First-principles data

Ga₅Rh₄Ru (space group P4/mmm)
functional: SevenNet-0 (machine-learned potential)
lowest ω_opt(Γ) (< 0 if imaginary): 45.66 cm-1

InAlSi₂O₇ (space group C2)
functional: MACE-MPA-0 (machine-learned potential)
lowest ω_opt(Γ) (< 0 if imaginary): 77.30 cm-1

In₂RhY (space group Cmcm), (100) biaxial strain, ε = +0.8%
functional: CHGNet 0.3.0 (machine-learned potential)
lowest ω_opt(Γ) (< 0 if imaginary): 40.03 cm-1

FrBiN2 (space group Fd-3m)
functional: LDA+SOC
lowest ω_opt(Γ) (< 0 if imaginary): -253.9 cm-1